{"compound": "Cu/Ru/Cu trilayer of fcc Cu(111) and hcp Ru(0001), the Ru being 4 atomic planes thick", "system": "listed from the bottom up, matched at 13:12:13 surface cells, strained by up to 1.8%, each crystal's close-packed rows turned from the last one's by 16° then 16°, the two leads aligned", "method": "r2SCAN + Landauer transport", "remark": "this method missed its lab check on sharp joins of pure metals; an idealized interface", "specific resistance [fΩ m²]": 1.09, "mean electron reflection probability [%]": 54.9, "Landauer conductance per area [×10¹⁵ S/m²]": 0.5020}